Within r²SCAN, La on Al's site next to La on Al's site in alpha-Al2O3 [R-3c] (charge 0, atom: O with 4 Al at 1.89 to 2.12 Å and 1 La at 2.85 Å, 2.8 Å from the defect) is found to have a ground-state partial charge on oxygen from Bader analysis of -1.67 e and a defect-induced change in the Bader charge on oxygen of 0.00 e. Within HSE06, La on Hf's site next to W on Hf's site in monoclinic HfO2 [P21/c] (charge +2, spin 1/2, about C1 symmetry, nucleus: O with 1 O at 2.09 Å and 4 Hf at 2.19 to 2.56 Å, with the most spin) is found to have a ¹⁷O HFC principal value Aii (lowest in magnitude) of 8.38 MHz, a ¹⁷O principal hyperfine coupling constant (middle by magnitude) of 9.45 MHz, a ¹⁷O principal hyperfine coupling constant (largest in magnitude) of -237 MHz and a core correction A1c to the ¹⁷O Fermi-contact hyperfine coupling of 70.5 MHz. An ordered monolayer of the amine C4H11N (R-NH2 → RNH2*, R = butyl) on bare Ni(111) (4.81 molecules per nm², 1 per cell) was studied in optB88-vdW on rev-vdW-DF2 geometries (remark: not checked against measurements; noisy by about 0.05 eV), where its bare-substrate work function equals 5.38 eV. A Zn atom (bonded to 4 O; 3.84 Å from the defect) at an O vacancy (charge +2; the missing O was bonded to 1 In, 1 Ga and 1 Zn; nearest metals Ga at 2.4 Å, In at 2.5 Å, Zn at 2.6 Å, Ga at 2.8 Å and Zn at 3.3 Å) in amorphous InGaZnO4 of low density (5.24 g/cm³) was studied in LAK on r²SCAN geometries (remark: such values missed their lab check; a learned potential made the glass), where its ⁶⁷Zn NQCC (C_Q) equals -25.5 MHz. Within HSE06, the aluminum–hydrogen complex (Al_Ti–H_i) in anatase TiO2 (charge +1, spin 1/2, about Cs symmetry, nucleus: Ti with 6 O at 1.87 to 2.35 Å, 2.35 Å from the atom with the most spin) (remark: a lower, rearranged state exists) is found to have a ⁴⁷Ti hyperfine matrix eigenvalue with the smallest absolute value of 1.31 MHz, an intermediate-magnitude principal value of the ⁴⁷Ti hyperfine tensor of 1.36 MHz, a ⁴⁷Ti hyperfine matrix eigenvalue with the largest absolute value of 1.40 MHz and an a_iso^core(⁴⁷Ti) of -0.39 MHz. Cu on Ge's site in rutile GeO2 [P42/mnm] (charge +1, spin 2, about C2v symmetry, nucleus: O with 2 Ge at 1.86 Å and 1 Cu at 1.94 Å, 1.94 Å from the atom with the most spin, mean of 2 alike) was studied in HSE06, where its p-projected spin magnetization within the atom's PAW sphere equals 0.135 electrons. Be on In's site next to S on P's site in zinc-blende InP [F-43m] (charge 0, C3v symmetry, local vibrational mode: the 4th highest of 6, in a phonon gap) was studied in r²SCAN, where its fractional contribution of the defect's beryllium atom to the kinetic energy of the mode equals 0.42, its kinetic energy fraction of the mode localised on the largest contributor of the 3 P neighbours at 2.25 Å from the defect Be equals 0.12, its 2nd highest kinetic energy distribution (KED) fraction among the 3 phosphorus atoms 2.25 Å from the defect's beryllium equals 0.10, its mode KE fraction on one P at 2.25 Å from defect Be (3rd highest of 3 values) equals 0.09, its fractional contribution to the kinetic energy of the mode from one sulfur atom located 2.41 Å from the defect beryllium equals 0.05 and its angular deviation from ⟨111⟩ of the motion of the beryllium atom in the defect equals 2 °. Within r²SCAN+rVV10//rev-vdW-DF2, the dissociation of adsorbed H2O2 into adsorbed OOH and H on O-precovered Mo(110) (10.7 O atoms per nm²) (1.12 nm² cell) (remark: the same calculation in rev-vdW-DF2 missed its lab check on clean surfaces' barriers; an adsorbed state may be short-lived; the layer has a lower arrangement that the search missed; only an estimate, as no saddle converged) is found to have an Ea from the adsorbed reactant of 0.93 eV. gaseous [IrCl(CO)2]2 was studied in PBE0-D3(BJ), where its Ir-Cl bond length (central atom to ligand) equals 2.381 Å, its Ir-C bond length (central atom to ligand) equals 1.834 Å and its internuclear distance between the central atoms equals 3.101 Å. Within r²SCAN, a carbon interstitial defect (C_i) in RhSi [Pnma, No. 62] (another low site, C next to 1 Si and 3 Rh, 1.50 Å from the nearest ideal Si site) is found to have a C Bader charge of -1.12 e and a V_Bader(C) of 9.6 Å3. CH3CHO adsorbed on the Pt(111) surface was studied in detailed balance with unit sticking on rev-vdW-DF2 (remark: this method missed its lab check on binding energies), where its log10 of the desorption rate constant in s⁻¹ at 200 °C equals 12.4, its log10 of the desorption rate constant in s⁻¹ at 300 °C equals 13.3 and its log10 of the desorption rate constant in s⁻¹ at 400 °C equals 13.9. A Hf atom (bonded to 4 N, and to N of the surface) of intact adsorbed Hf(NMe2)4 on clean c-TaN(100) with a distorted structure (coverage 0.65 per nm²) was studied in PBEsol ΔSCF on r²SCAN+rVV10 geometries (remark: its lab check passed, but had no case like this; the thin slab distorts; the surface is metastable, as it has a lower form; the slab is probably too thin, so it may be 0.4 eV off; its calibration, in a metal, may not carry over; less sure for a transition metal in a compound), where its EB(Hf 4f7/2) (EF = 0, calibrated to one experimental line) equals 15.63 eV. Within transition-state theory with Eckart tunneling on ωB97M-V//ωB97X-D3(BJ), the gas-phase conversion of Ni(CH2CHCH2)2 to Ni(CH2CHCH2)(CH3S) via protonolysis by CH3SH with release of CH3CHCH2 (remark: this method missed its lab check on rates) is found to have a log10 of the per-collision reaction probability at 100 °C in the high-pressure limit of -10.4, a log10 of the per-collision reaction probability at 200 °C in the high-pressure limit of -9.4, a log10 of the per-collision reaction probability at 300 °C in the high-pressure limit of -8.7 and a log10 of the per-collision reaction probability at 400 °C in the high-pressure limit of -8.1. An O atom (neighbours In at 2.08 Å (which has 5 O), In at 2.23 Å (6 O), In at 2.24 Å (5 O), In at 2.28 Å (6 O)) in amorphous In-Zn-O with In:Zn = 2:1 (defect-free, quenched sample 3) was studied in HSE06 ΔSCF on r²SCAN geometries (remark: not checked against measurements; a learned potential made the glass), where its O 1s core-level binding energy shift relative to the O average in the defect-free film equals 0.02 eV. interstitial oxygen close to the interface of m-ZrO2(001) with amorphous SiO2 (3.6 Å into the monoclinic ZrO2 from interface 1, bonded to 1 O + 3 Zr at charge +2, bonded to 3 Zr at charge -2) was studied in TASK (remark: one site in one model; shallow levels aren't counted; includes a wider rearrangement of the stack; the defect moves or rebonds away from this site; its depth differs with its charge), where its favored charge state at EF = EV of monoclinic ZrO2 equals 2 e and its stable charge with the Fermi level at the CBM of monoclinic ZrO2 equals -2 e. Within RPBE//rev-vdW-DF2, the reaction Ir(EtCp)(chd)* → Ir(chd)* + (EtCp)* on Ir(111) precovered with 5.6 NH per nm² (1.61 nm² cell, chd: 1,3-cyclohexadiene) (remark: counts from the reactant's rearranged layer; the top may be too high, as its layer is in a higher form than the reactant's; the search may have missed a lower arrangement of the layer; the path may rise further; only an estimate, as no saddle converged) is found to have a transition-state energy relative to the gas-phase reactant of 2.49 eV. The aluminum–hydrogen complex (Al_Si–H_i) in zircon-type HfSiO4 (in its lowest form at each charge) was studied in HSE06 (remark: not checked against measurements), where its relaxation volume (charge state +1, electron reservoir at the VBM) equals 6.2 Å3 and its relaxation volume ΔV_rel of the +1 charge state, Fermi energy at the conduction band edge equals 10.1 Å3. Within r²SCAN, an O atom (bonded to 3 Ga; 3.18 Å from the defect) at an O vacancy (charge 0; the missing O was bonded to 3 Ga; nearest metals Ga at 1.4 Å, Ga at 1.7 Å, Ga at 2.1 Å, Ga at 3.1 Å and Ga at 3.6 Å) in amorphous In-Ga oxide (In:Ga = 1:5) (remark: not checked against measurements; a learned potential made the glass; with the core hole its sign may differ) is found to have an initial-state contribution to the O 1s binding energy shift from the average over O atoms in the defect-free film of -0.23 eV and an initial-state O 1s core-level binding energy shift relative to the same atom in the defect-free structure of -0.22 eV. Within HSE06 on r²SCAN geometries, an O atom (bonded to 2 In and 1 Ga; to 3 In without the defect; 3.13 Å from the defect) at an O vacancy holding two H (charge 0; as two H on metals; the missing O was bonded to 2 In and 1 Ga; nearest metals Ga at 1.9 Å, In at 2.0 Å, In at 2.1 Å, In at 3.4 Å and In at 3.8 Å) in amorphous In-Ga oxide (In:Ga = 2:1) (remark: such values missed their lab check; a learned potential made the glass; the structure isn't a minimum in HSE06; includes a lasting rearrangement of the glass) is found to have an electric quadrupole coupling constant C_Q of the O-17 nucleus of 4.12 MHz. Within HISS, Ga on Hf's site near the interface of amorphous HfO2 on amorphous InGaZn4O7 (3.8 Å into the amorphous HfO2 from interface 1, at a site bonded to 7 O) (remark: one site in one model; a metastable level in HSE06; includes a wider rearrangement of the stack; involves a charge at which the stack's own anions bond to each other; not converged with the cell's size; its depth differs with its charge; the same calculation in HSE06 missed its lab check) is found to have a thermodynamic charge-state transition energy (+1/0) measured from the valence band top of amorphous InGaZn4O7 of 2.63 eV. Within r²SCAN, interstitial K in GaAl3P4 [P-43m] (an ordered alloy) is found to have a nearest-neighbour K–Al distance, charge state +1 of 2.63 Å. an extra Y atom in hydrogenated amorphous silicon, with 10% H (Fermi level at mid-gap) was studied in DD-PBE0 on r²SCAN geometries (remark: not checked against measurements; a learned potential made the glass), where its charge state with the lowest formation energy equals 1 e. Zinc at the tin position (ZnSn) in rutile SnO2 (charge 0, spin 1, about C2v symmetry, nucleus: Sn with 6 O at 2.05 to 2.08 Å, 4.8 Å from the atom with the most spin, mean of 4 alike) was studied in HSE06 (remark: a lower, rearranged state exists; the isotropic part lacks core polarization), where its Fermi contact term of the ¹¹⁹Sn hyperfine interaction equals 6.23 MHz and its anisotropic ¹¹⁹Sn hyperfine coupling constant b (A∥ = a + 2b) equals -0.41 MHz. An O atom (of a hydroxyl; neighbours Ga at 1.85 Å (which has 4 O), Zn at 2.01 Å (5 O); H at 0.966 Å; 0.97 Å from the defect) at interstitial H (charge +1; as a hydroxyl; nearest metals Ga at 2.5 Å, Zn at 2.6 Å, Ga at 2.8 Å, Ga at 3.4 Å and Zn at 3.5 Å) in amorphous Ga-Zn-O with Ga:Zn = 5:1 was studied in LAK with a full core hole on r²SCAN geometries (remark: such values missed their lab check; a learned potential made the glass; includes a lasting rearrangement of the glass), where its O K-edge XAS onset shift vs. the same atom in the defect-free structure equals 2.06 eV and its E_centroid(with defect) − E_centroid(without defect) for the same atom's O K-edge absorption equals 0.92 eV.